Cu10 O6 Sr1 (C2, No. 5) was studied in r2SCAN+U, where its formation energy per atom equals -0.85 eV/atom.
Within r2SCAN+U+rVV10, TaVO4 (I41md) is found to have a formation energy per atom of -2.95 eV/atom.
Within r2SCAN+rVV10, from the optical spectrum, Ag1 Li15 Mg9 Pd11 Sn12 (P3m1, No. 156) is found to have a free-carrier plasma energy of 5.14 eV.
Within r²SCAN, Ba3 S6 Sc2 (R-3c, No. 167) is found to have a formation energy per atom of -2.38 eV/atom.
Ca1 Cu5 K5 O6 (C2/m, No. 12) was studied in r2SCAN+U, where its shear modulus equals 20 GPa and its Young's modulus equals 52 GPa.
Hf3 O20 Ti7 (P2/c, No. 13) (gap: HSE06, wavelength: 589, thickness: 500) was studied in r2SCAN with independent particles and HSE06's gap, where absorption reaches 1 per μm (remark: by direct transitions alone, 0.09 eV above the indirect gap), where its threshold energy hν for an absorption coefficient of 1 per micron equals 4.51 eV.
Within DD-r2SCANH with spin-orbit coupling, In1 Li1 Se2 (Fd-3m, No. 227) is found to have a calculated band-gap energy of 1.96 eV. As measured, In1 Li1 Se2 (orthorhombic, Pna21) has a band gap of 2.86 eV (direct).
B3 Bi1 O6 (P21, No. 4) (no spin) was studied in r²SCAN, where its formation energy per atom equals -2.29 eV/atom.
Within r2SCAN+rVV10, a (1 0 9)-oriented Br1 Cs1 K8 surface (I4/mmm, No. 139) is found to have a surface energy σ of 0.16 J/m2.
Au3 Cu1 Si2 Te8 Zn2 (P-4, No. 81) was studied in HSE06, where its density equals 6.72 g/cm³ and its E_hull (compound itself excluded from the hull) equals 31 meV/atom.
Hf2 Ni1 (I4/mcm, No. 140) was studied in r²SCAN, where its bulk modulus B equals 139 GPa.
Within HSE06, N4 Sr1 Ta2 (P63, No. 173) is found to have a formation energy per atom of -1.17 eV/atom.
Within HSE06, Ba1 Mg4 Sb2 Sn1 (R-3m, No. 166) is found to have a total magnetic moment per atom of 0.00 μB/atom.
Within r2SCAN+rVV10, Be2(BO3)(OH)·H2O (P1) is found to have a bulk modulus B of 81 GPa.
Ba4 Bi1 O12 Sb1 Zr2 (R3, No. 146) was studied in r²SCAN, where its total magnetic moment per atom equals 0.00 μB/atom.
CsZnP (Cmcm) was studied in HSE06, where its formation energy per atom equals -0.41 eV/atom.
Al2 Bi1 Sb2 (Pmn21, No. 31) was studied in r²SCAN, where its density equals 5.36 g/cm³, its E_hull (compound itself excluded from the hull) equals 32 meV/atom, its cohesive energy per atom equals 3.10 eV/atom and its density of states at the Fermi level equals 0.06 per eV per atom.
Within r²SCAN, the (201) surface of NiGe4As2 (Pnma) (no spin) is found to have an electron work function of 4.70 eV.
Within r2SCAN+U, NiPdO2 (Pmna) is found to have a density of 6.96 g/cm³.
K3TaNb2B6O18 (Pc) was studied in r²SCAN, where its r2SCAN electronic dielectric constant equals 3.16.
Within r²SCAN, Cu2 Se3 Si1 Te1 Zn1 (Cm, No. 8) is found to have a V/N of 22.4 Å³ per atom.
a (2 1 1)-oriented Al1 Cu2 N1 Zr3 surface (Fd-3m, No. 227) was studied in GGA-PBEsol, where its surface energy σ equals 2.13 J/m2.
As2 Ca1 Hf1 (R-3m, No. 166) was studied in r²SCAN, where its V/N equals 22.7 Å³ per atom.
Within rev-vdW-DF2, Hg5 O14 S4 (C2, No. 5) is found to have a calculated band-gap energy of 2.43 eV.